Simulation summary

DFT (PBEsol) gives the (11-20) surface of CoCuAl3 (space group R3m) (4.1 Å thick film) a workfunction of 4.31 eV. DFT (PBEsol) gives Sr2NiCuP2 (space group P-6m2) a volume of 19.7 Å3/atom. DFT (PBEsol) gives a film, in (100) orientation, of Ti6RuFe (film thickness ca. 11 Å, Miller indices {110} in the underlying tetragonal lattice, Co substitution at the outermost Fe positions) a mean nearest-neighbour distance of 2.558 Å, a thickness excluding van der Waals radii of 8.427 Å and a distance from a substituted site to the nearest host atom in the film of 2.436 Å. MS1 gives a neutral H interstitial in BaPtBi (space group P-6m2) (24-atom cell) a density of states N(E) averaged over approximately E_F ± 0.4 eV of 0.607 states/eV per atom. WC gives the (11-20) surface of TiVMo2N4 (space group P-6m2) (7.0 Å thick film) a workfunction of 3.67 eV. SevenNet-0 (machine-learned potential) predicts that Zr2TaC2N (space group P3m1) has a formation enthalpy of -1.05 eV atom⁻¹. HSE06 hybrid DFT predicts that the neutral cobalt self-interstitial (Co_i) in MoCo3Si5 (space group I-4m2) (relative to the pure elements, supercell of 36 atoms) (remark: doubtful: it includes the strain energy of another functional's geometry) has a formation enthalpy of -0.20 eV. DFT (PBEsol) predicts that the (010) surface of ordered Hf0.2Ti0.8N (space group Immm) (8.6 Å thick film) has a workfunction of 2.69 eV. DFT (PBEsol) gives Cr2AlB2 MAB phase a density of states N(E) averaged over approximately E_F ± 0.2 eV of 0.490 states/eV per atom. r2SCAN meta-GGA gives the (10-10) surface of ZrCoGa (space group P-62m) (13.9 Å thick film) a workfunction of 4.07 eV. BEEF-vdW gives the (11-20) surface of MgPtO3 (space group R3c) (10.3 Å film) an electron affinity (EA) of 6.21 eV. DFT (PBEsol) gives TiMnTe8 (space group P422) a density of states N(E) averaged over approximately E_F ± 0.4 eV of 0.509 states/eV per atom, a spin polarization P close to the Fermi level of 26.33 %, a G_H of 12.72 GPa, a modulus of elasticity (Hill average) of 33.82 GPa, an ω_max(Γ) of the simulation cell of 241.3 cm-1 and a largest local magnetic moment (spin contribution) of 2.687 μ_B. TPSS predicts that Cs4Sn3PbBr12 (space group I4/m) (remark: doubtful: it includes the strain energy of another functional's geometry) has an excess enthalpy over a mechanical mixture of P4/mbm CsPbBr3 and P4/mbm CsSnBr3 of 1.026 meV atom⁻¹. HSE06 hybrid DFT gives the (010) surface of NiAgIn2 (space group Imm2) (8.6 Å film) (remark: doubtful: the cells may differ in a second way, such as a distortion that only some of them made, so their differences needn't come from the stated change) a density of states N(E) averaged over approximately E_F ± 0.2 eV of 0.388 states/eV per atom. WC gives a film, in (10-10) orientation, of Pd2Ga2Al (slab thickness of about 11 Å, surface indexed in the ordered cell) a calculated bandgap of 0.00 eV. PET-OMat-S (machine-learned potential) gives Sc5ZrRh4 (space group P4/mmm) a G_H of 54.32 GPa, a modulus of elasticity (Hill average) of 139.9 GPa, an elastic tensor component C11 of 209.7 GPa, an elastic tensor component C12 of 68.29 GPa, an elastic tensor component C13 of 67.93 GPa and an elastic tensor component C33 of 167.8 GPa. PET-OMat-S (machine-learned potential) predicts that the (11-20) surface of Fe3Ga2 (space group R-3m) (6.1 Å thick film) has a surface energy of 1.57 J/m2. r2SCANh gives YScN2 (space group P-3m1) a calculated widest DOS gap near the Fermi level E_F of 0.921 eV and a calculated electronic gap between occupied and empty levels of 0.921 eV. r2SCAN+D3(BJ) gives a two-dimensional crystal of CdAlCl4 (space group P-1) (N = 2 layers) an electron affinity (EA) of 3.17 eV. r2SCAN meta-GGA predicts that a neutral lithium vacancy (V_Li) in LiZn2GaO4 (space group I-42m) (32 atoms/cell) has a total magnetization of the cell of 1 μ_B and a largest local magnetic moment (spin contribution) of 0.175 μ_B. DFT (PBEsol) predicts that Mo substituting for Nb in Hf2ZrNbN4 (space group Pmm2) (1 in 4) has a density of states N(E) averaged over approximately E_F ± 0.4 eV of 0.348 states/eV per atom. DFT-LDA gives the (101) surface of Ti2Cr (space group I4/mmm) (11.6 Å thick film) a workfunction of 3.44 eV. DFT (PBEsol) predicts that the (010) surface of TaV2N (space group C2/m) (6.5 Å thick film) has a workfunction of 4.41 eV. PET-MAD-S 1.6 (machine-learned potential) predicts that Pd7SnGe2 (space group I4/mmm) (remark: without LO-TO splitting) has a highest Γ-point phonon frequency of 238 cm-1. DFT (PBEsol) predicts that the (110) surface of TiMnAl2 (space group P4/mmm) (3.9 Å thick film) has a workfunction of 4.29 eV. DFT (PBEsol) predicts that Sc2ZnN (space group Cmcm) has a frequency of the lowest Γ-point optical mode (negative values denote imaginary frequencies) of 92.53 cm-1. r2SCAN+D3(BJ) predicts that a sheet of NbSn2S4Se2 (space group C2/m) (2 layers) has a mean nearest-neighbour distance of 2.541 Å, a thickness excluding van der Waals radii of 9.117 Å and an average interlayer spacing of 5.975 Å. PET-OMAD-S (machine-learned potential) predicts that Sn4Hf3ZrS12 (space group Pm) has a G_H of 19.85 GPa, a modulus of elasticity (Hill average) of 49.31 GPa, an ω_max(Γ) of the simulation cell of 322.7 cm-1, an excess enthalpy over a mechanical mixture of Pnma SnZrS3 and Pnma SnHfS3 of 0.054 meV atom⁻¹, a Hill-averaged Poisson ratio of 0.242 and a speed of sound (longitudinal, polycrystalline) of 3.293 km/s. MS2 predicts that the (100) surface of Al3BP3As (space group Pmm2) (9.2 Å thick film) (remark: doubtful: it includes the strain energy of another functional's geometry) has a surface energy of 0.89 J/m2. DFT (PBEsol) predicts that neutral iridium on the magnesium site (Ir_Mg) (next to 3 Ir and 5 Rh) in Mg4IrRh3 (space group R-3m) (32 atoms/cell) has a density of states N(E) averaged over approximately E_F ± 0.4 eV of 0.725 states/eV per atom. PBEsol+D3(BJ) gives the (001) surface of monazite-type SrSeO4 (6.9 Å thick film) (remark: doubtful: it includes the strain energy of another functional's geometry) a surface energy of 0.55 J/m2. HSE06 hybrid DFT predicts that Cd4SSeTe2 (space group I-42m) has a calculated widest DOS gap near the Fermi level E_F of 1.356 eV and a calculated electronic gap between occupied and empty levels of 1.356 eV.